Simulation summary

Q: What does DFT-r2SCAN give for the H-decorated V_Si near the SiO₂/polar-face 4H-SiC interface (at a depth of 0.7 Å in 4H-SiC, measured from interface 1 between its Si face (0001) and SiO₂) (remark: one site in one model; the defect moves or rebonds away from this site; includes a wider rearrangement of the stack; a broken-symmetry spin state; not checked against measurements)?
A: The dissociation energy to interstitial H 7.0 Å inside the 4H-SiC, Fermi level at the middle of the 4H-SiC band gap is 3.15 eV.